Computed values

[HSE06] Ba5Sn2Bi in I4/mcm, neutral Sn vacancy, 32-atom cell, from the pure elements (remark: doubtful: it includes the strain energy of another functional's geometry): energy of formation = 2.47 eV
[HSE06] Y₃CuAl₃ in P1̄, #2, neutral vacancy on the Al sublattice (next to 2 Al), 28-atom cell, μi = μi(pure element) (remark: doubtful: it includes the strain energy of another functional's geometry): energy of formation = 2.14 eV
[r2SCAN] CsCuSe4 in P212121, neutral Cu vacancy, 48-atom cell, from the pure elements (remark: doubtful: it includes the strain energy of another functional's geometry): energy of formation = 1.14 eV
[PBEsol] Ti₃AlN₂ MAX phase, neutral vacancy on the Al sublattice, 48-atom cell, μi = μi(pure element): energy of formation = 3.39 eV
[r2SCAN] Fr₂ScInCl₆ in Fm3̄m, #225, neutral Fr interstitial, 30-atom cell, μi = μi(pure element): energy of formation = 1.66 eV
[rMS-RPBEl] Nb₃AlC₂N₂ in P3m1, #156, neutral vacancy on the C sublattice (site 1 of 2), 32-atom cell, μi = μi(pure element) (remark: doubtful: it includes the strain energy of another functional's geometry): energy of formation = 0.45 eV
[r2SCAN] Si₅GeSn₄ in I4̄m2, #119, neutral vacancy on the Si sublattice (site 1 of 3), 30-atom cell, μi = μi(pure element): energy of formation = 1.96 eV
[LDA] Sn₃Ge₂Se₁₀ in P3̄m1, #164, neutral Ge on the Se site (site 1 of 5), 45-atom cell, μi = μi(pure element) (remark: doubtful: it includes the strain energy of another functional's geometry): energy of formation = 1.35 eV
[rVV10] Mo₄SSe₂Te₅ in Cm, #8, neutral vacancy on the Mo sublattice (site 3 of 4), 24-atom cell, μi = μi(pure element): energy of formation = 2.93 eV
[PBEsol] In₁₂GaSn₃ in P4/mmm, #123, neutral vacancy on the In sublattice (site 1 of 5), 32-atom cell, μi = μi(pure element) (remark: doubtful): energy of formation = 0.32 eV
[SevenNet-0 (machine-learned potential)] Sn₃Ge₇Si₂ in Cm, #8, neutral vacancy on the Ge sublattice (site 5 of 7), 36-atom cell, μi = μi(pure element): energy of formation = 0.91 eV
[r2SCAN] Ta₄CuTe₄Se₄ in I4̄m2, #119, neutral vacancy on the Te sublattice, 26-atom cell, μi = μi(pure element): energy of formation = 1.99 eV
[PBEsol] Li7NbO6 in R3, neutral Li vacancy (site 2 of 3), 28-atom cell, from the pure elements: energy of formation = 3.83 eV
[PET-OMat-S (machine-learned potential)] GaAlB₂P₄ in Cm, #8, neutral vacancy on the B sublattice (site 1 of 2), 32-atom cell, μi = μi(pure element): energy of formation = 2.74 eV
[HSE06] LaYSbO₂ in I4mm, #107, neutral interstitial B atom, 25-atom cell, μi = μi(pure element) (remark: doubtful: it includes the strain energy of another functional's geometry): energy of formation = 1.28 eV
[vdW-DF3-opt1] Ti₄AuInN₂ in P6̄m2, #187, neutral Ti on the Au site, 32-atom cell, μi = μi(pure element) (remark: doubtful: it includes the strain energy of another functional's geometry): energy of formation = 0.75 eV
[HSE06] CuIrGeS₄ in Imma, #74, neutral interstitial H atom, 28-atom cell, μi = μi(pure element) (remark: doubtful: it includes the strain energy of another functional's geometry): energy of formation = 1.54 eV
[PET-OMAD-S (machine-learned potential)] NbMo₃C₂N₂ in P6̄m2, #187, neutral C on the N site, 32-atom cell, μi = μi(pure element): energy of formation = 1.47 eV
[r2SCAN+SOC] Ti3HfCN3 in Amm2, neutral C vacancy, 32-atom cell, from the pure elements (remark: doubtful: it includes the strain energy of another functional's geometry): energy of formation = 1.86 eV
[PET-OMAD-S (machine-learned potential)] Hf3Nb3TiC7 in Cm, neutral C vacancy (site 5 of 7), 42-atom cell, from the pure elements: energy of formation = 0.54 eV
[PET-OMat-S (machine-learned potential)] BaSr₂Hf₃O₉ in P4/mmm, #123, neutral vacancy on the Hf sublattice (site 2 of 2), 30-atom cell, μi = μi(pure element): energy of formation = 16.76 eV
[PBEsol] V3MnO8 in C2, neutral V vacancy (site 2 of 2), 24-atom cell, from the pure elements (remark: not the ground state; doubtful): energy of formation = 6.61 eV
[HSE06] Be₂Zn₄SeTe₅ in Cm, #8, neutral vacancy on the Be sublattice (next to 4 Te), 36-atom cell, μi = μi(pure element) (remark: doubtful: it includes the strain energy of another functional's geometry): energy of formation = 2.75 eV
[r2SCAN+rVV10] LaAl₄ in I4/mmm, #139, neutral interstitial B atom, 25-atom cell, La-rich growth conditions: energy of formation = 1.87 eV
[r2SCAN] Cd₂ZnS₃ in Cm, #8, neutral vacancy on the S sublattice (site 3 of 6), 36-atom cell, μi = μi(pure element): energy of formation = 3.03 eV
[r2SCAN] CaCoCuGe2 in I-4m2, neutral Ge-on-Cu antisite, 25-atom cell, from the pure elements (remark: doubtful: it includes the strain energy of another functional's geometry): energy of formation = 1.04 eV
[r2SCAN] SrMg₄Zn in Pmma, #51, neutral vacancy on the Sr sublattice, 48-atom cell, μi = μi(pure element): energy of formation = 2.18 eV
[vdW-DF2] Ga4BAs4Sb in R3m, neutral As vacancy (site 1 of 4), 40-atom cell, from the pure elements: energy of formation = 0.89 eV
[LDA] In₂TeS in Pmn2₁, #31, neutral In on the Te site, 32-atom cell, μi = μi(pure element) (remark: doubtful: it includes the strain energy of another functional's geometry): energy of formation = 1.78 eV
[r2SCAN-L] WPd₂ in Immm, #71, neutral vacancy on the Pd sublattice, 27-atom cell, Pd-rich growth conditions (remark: doubtful: it includes the strain energy of another functional's geometry): energy of formation = 2.26 eV
[r2SCAN] TiMnO₄ in P2₁/c, #14, neutral Ti on the Mn site, 36-atom cell, μi = μi(pure element): energy of formation = -3.89 eV
[LDA] W2MoN3 in P1, neutral W vacancy (site 3 of 3), 36-atom cell, from the pure elements (remark: doubtful: it includes the strain energy of another functional's geometry): energy of formation = -1.02 eV